crystal	symmetry	case	method	remark	result
amorphous Al2O3 with 7.2 OH/nm²	-	reaction O-[C3H9Si]* + MoO2Cl2 → O-MoO2Cl* + [C3H9Si]Cl at a full inhibitor layer of hexamethyldisilazane (bound by SiMe3(NHSiMe3) + H* → SiC3H9* + SiC3H11N; 2.7 per nm²), less one molecule per cell,, 1.11 nm² cell	r2SCAN+rVV10	one patch of a glass that a learned potential made; the slab has a lower form	reacting Si–Cl bond distance at the saddle point 2.38 Å; reacting Mo–O bond distance at the saddle point 1.94 Å; reacting Si–O bond distance at the saddle point 2.08 Å; reacting Mo–Cl bond distance at the saddle point 2.56 Å
the reaction Ti(N(CH3)2)* → Ti(CH3NCH2)* + H* on Si/Ti-terminated Ti5Si3(0001)	-	-	harmonic transition-state theory on r2SCAN+rVV10//rev-vdW-DF2	the same calculation in rev-vdW-DF2 missed its lab check on barriers; run without spin, with rev-vdW-DF2's change with spin added; the program warned about an electronic state	lg(k_fwd/s⁻¹) at 200 °C 13.0; lg(k_fwd/s⁻¹) at 300 °C 13.1; lg(k_fwd/s⁻¹) at 400 °C 13.1; log10 of the reverse rate constant in s⁻¹ at 300 °C, per site at unit coverages -2.1
La3Nb2N6	I4/mmm	r2SCAN structure	DFT (PBEsol)	-	(ρ₀λ)_a, constant mean free path 24.2 ×10⁻¹⁶ Ω m²; ρ₀λ product along c (constant mean free path approximation) 293 ×10⁻¹⁶ Ω m²; product of bulk resistivity and electron mean free path ρ_0λ (constant λ, conductivity averaged over directions) 34.9 ×10⁻¹⁶ Ω m²
perovskite SrTiO3 with 2 La substituting for Sr and 1 Sr vacancy per 8 formula units	-	lowest arrangement found, stress-free, space group P-4m2, pseudocubic axes a ≤ b ≤ c, single domain at 0 K and fixed strain	DFT-LDA	the same calculation in r2SCAN+rVV10 missed its lab check; functionals disagree over twofold along one direction; omits the quantum motion that keeps real SrTiO3 non-polar	mean static dielectric constant ε_0 218; static dielectric constant along a 204; static permittivity ε_b 204; ε_c(0) 246
gas-phase dissociation InMeBr2 → InBr2 + CH3	-	-	CCSD(T)//ωB97X-D3(BJ)	not checked against measurements	bond dissociation energy at 0 K 2.62 eV
4H-SiC with a nitrided SiO2 dielectric on its polar faces	-	O atom (bonded to 1 H at 1.03 Å and 1 Si at 1.58 Å with an angle of 126°; bonded to the added H; 1.5 Å into the amorphous SiO2 from the interface at the C face (000-1) of 4H-SiC) at interstitial H (charge -1; 0.7 Å into the amorphous SiO2 from the interface at the C face (000-1) of 4H-SiC) in a stack	PBEsol ΔSCF on HSE06 geometries	atoms' shifts narrowly missed their lab check; one small model of the interface; the H stays a proton, with its electrons on the stack's own atoms	O 1s CLS vs. mean BE inside defect-free a-SiO2 -1.93 eV; O 1s ΔBE (initial-state part, ref. mean BE inside a-SiO2 without the defect) -1.44 eV; core-hole relaxation contribution to the O 1s chemical shift vs. the defect-free a-SiO2 interior average -0.49 eV
amorphous 1:1:4 indium-gallium-zinc oxide	-	O atom (neighbours Ga at 1.85 Å (which has 4 O), Ga at 1.88 Å (3 O), Zn at 2.01 Å (5 O); 2.78 Å from the defect) at an O vacancy (charge 0; the missing O was bonded to 1 In, 1 Ga and 1 Zn; nearest metals Ga at 1.4 Å, In at 1.8 Å, Zn at 2.5 Å, In at 3.5 Å and In at 3.5 Å)	HSE06 on r2SCAN geometries	such values missed their lab check; a learned potential made the glass	C_Q(¹⁷O) -4.56 MHz; quadrupolar asymmetry parameter η_Q 0.74
O-covered NiSi2(111) surface with Si termination (atomic O adlayer)	-	1.15 nm² cell	r2SCAN+rVV10//rev-vdW-DF2	not checked against measurements; the surface itself rearranges; lies above a mixture of thinner and denser layers in rev-vdW-DF2; may be far too high, as forms that rebuild the surface were set aside	integral formation energy per adsorbate at 10.4 nm⁻², referred to gaseous O2 -2.93 eV